| Crystal | Space group | System | Method | Remark | Result |
|---|---|---|---|---|---|
| Al₃Ir | P6₃/mmc | Alᵢ center | r2SCAN | not checked against measurements; may depend on the cell's size; may not be converged with the cell's size; uses lower magnetic states in which it wasn't relaxed; the crystal distorts easily, so it may depend on the cell | ΔVm for basal-plane hops -5.0 Å3; in-plane attempt frequency ν* (Vineyard), basal plane 130 THz; magnitude of the imaginary frequency at the saddle point for basal-plane migration 3.0 THz |
| Cu(111) (clean surface) | - | C atom (in C4H13AlN; bonded to 2 H, N and C) of reacted AlH3(NEtMe2) (split into C4H13AlN (on Cu) and H (on Cu)), areal coverage of 1.14 per square nanometer | r2SCAN on r2SCAN+rVV10 geometries | other products may be lower; the hole is probably overscreened in this small cell | net Bader charge of the core-ionized carbon atom, core-hole charge included -0.77 e; number of electrons gained by the adsorbate on core-hole formation from Bader analysis, which overestimates the charge transfer 0.49 |
| V_O at the 180° domain wall parallel to (010) in the polar orthorhombic Pca2₁ phase of Hf₀.₅Zr₀.₅O₂ | - | tetragonal distortion in antiphase across a Pbca-like boundary, polar layers not offset, cation planes alternating along the c axis, net charge +1, defect at nonpolar parent coordinates (0.25, 0.75, 0.25), O site of coordination number 3, 53 Å² of boundary per defect, boundary motion with O traversing the cation plane | PBEsol on r2SCAN+rVV10 geometries | not checked against measurements; uncorrected for its images' field, which can attract the wall | Ea for the wall step through the defect, easier direction 0.726 eV; Ea for the wall step through the defect, harder direction 0.826 eV; Ea for domain-wall motion past the defect (overall, easy direction) 0.858 eV; overall DW propagation barrier across the defect site (harder direction) 0.861 eV |
| the gas-phase abstraction MoH2Cp2 + NH2 → MoHCp2 + NH3 | - | - | ωB97X-D3(BJ) | - | r(Mo–H) of the reacting bond in the first reactant 1.67 Å; MBO of the reacting Mo–H bond in reactant 1 0.84; first reactant's Hirshfeld charge on molybdenum 0.35 e |